the reaction CHCHCHCHCH* → CHCHCCHCH* + H* on Mo(110) / harmonic transition-state theory on r2SCAN+rVV10//rev-vdW-DF2 (remark: the same calculation in rev-vdW-DF2 missed its lab check on barriers) / log10 of the forward rate constant in s⁻¹ (200 °C): 10.7 / log10 of the forward rate constant in s⁻¹ (300 °C): 11.2 / log10 of the forward rate constant in s⁻¹ (400 °C): 11.6 / log10 of the backward rate constant in s⁻¹ (300 °C, per site at unit coverages): 5.0